zinc-blende ZnSe, Co replacing Zn, optimal growth conditions for forming the defect; r2SCAN with HSE06 band edges (remark: further charges may be stable); defect formation energy with EF halfway between the VBM and CBM 0.01 eV